Task: estimate the DFT-r2SCAN result for AuCs2ICl6 in C2/m.
Answer: net spin moment 0.00 μ_B/atom